Calculated properties

the Ga3 S11 Te1 Y15(11$\bar{3}$) surface in No. 1 was studied in r2SCAN (remark: on the first side of (11−3), with the saddle 0.17 eV below the gas), where its E$_a$(NH$_3$(g) dissociative adsorption, r2SCAN) equals 0.00 eV.
the As5 Sc6 Se1(01$\bar{1}$8) surface in No. 160 was studied in r2SCAN (remark: on the ScAs side of (01−18), with the saddle 0.44 eV below the gas), where its E$_a$(NH$_3$(g) dissociative adsorption, r2SCAN) equals 0.00 eV.
Within r2SCAN, the La2 S2 Se1(100) surface in No. 62 (remark: on (100), N next to La, H to Se) is found to have an E$_a$(NH$_3$(g) dissociative adsorption, r2SCAN) of 0.28 eV, a r²SCAN barrier height ΔE‡ for dissociating adsorbed NH$_3$ of 1.26 eV, a r2SCAN transition-state energy for NH$_3$ dissociation of 0.28 eV and a r2SCAN dissociative adsorption energy of NH$_3$ (adjacent fragments) of 0.17 eV.
Within r2SCAN, the As3 Ga2 Sr1 Y1(11$\bar{2}$0) surface in No. 156 (remark: on (11−20), with the saddle 0.45 eV below the gas) is found to have an E$_a$(NH$_3$(g) dissociative adsorption, r2SCAN) of 0.00 eV.
the HfNb$_8$WC$_8$H$_2$(010) surface in No. 8 was studied in r2SCAN (remark: on (010), N next to Hf, H to C and Hf), where its E$_a$(NH$_3$(g) dissociative adsorption, r2SCAN) equals 0.17 eV, its r²SCAN barrier height ΔE‡ for dissociating adsorbed NH$_3$ equals 1.24 eV and its r2SCAN transition-state energy for NH$_3$ dissociation equals 0.17 eV.
The (100) surface of Sn3Si in I-42d was studied in r2SCAN (remark: on (100), N next to Si, H to Sn), where its E$_a$(NH$_3$(g) dissociative adsorption, r2SCAN) equals 0.53 eV, its r²SCAN barrier height ΔE‡ for dissociating adsorbed NH$_3$ equals 1.38 eV, its r2SCAN transition-state energy for NH$_3$ dissociation equals 0.53 eV and its r2SCAN dissociative adsorption energy of NH$_3$ (adjacent fragments) equals -0.67 eV.
Within r2SCAN, the Co1 S4 Sc5(001) surface in No. 87 (remark: on (001), with the saddle 0.47 eV below the gas) is found to have an E$_a$(NH$_3$(g) dissociative adsorption, r2SCAN) of 0.00 eV.
The (010) surface of Ga3Al5Ge6SiAs9 in Cm was studied in r2SCAN (remark: on (010), with the saddle 0.74 eV below the gas), where its E$_a$(NH$_3$(g) dissociative adsorption, r2SCAN) equals 0.00 eV.
The (100) surface of Ba4As2Te in I-42d was studied in r2SCAN (remark: on (100), N next to Ba, H to As and Ba), where its E$_a$(NH$_3$(g) dissociative adsorption, r2SCAN) equals 0.03 eV, its r²SCAN barrier height ΔE‡ for dissociating adsorbed NH$_3$ equals 0.78 eV, its r2SCAN transition-state energy for NH$_3$ dissociation equals 0.03 eV and its r2SCAN dissociative adsorption energy of NH$_3$ (adjacent fragments) equals -0.35 eV.
The (100) surface of GdTiO3 in Pnma was studied in r2SCAN (remark: on (100), with the saddle 0.52 eV below the gas), where its E$_a$(NH$_3$(g) dissociative adsorption, r2SCAN) equals 0.00 eV.
the hexagonal Mn$_5$Si$_3$(0001) surface in No. 193 was studied in r2SCAN (remark: on (0001), with the saddle 0.05 eV below the gas), where its E$_a$(NH$_3$(g) dissociative adsorption, r2SCAN) equals 0.00 eV.
the Cu3 Lu1 Ni1 Sn4 Yb3(011) surface in No. 26 was studied in r2SCAN (remark: on the Yb3LuCu2Sn2 side of (011), with the saddle 0.35 eV below the gas), where its E$_a$(NH$_3$(g) dissociative adsorption, r2SCAN) equals 0.00 eV.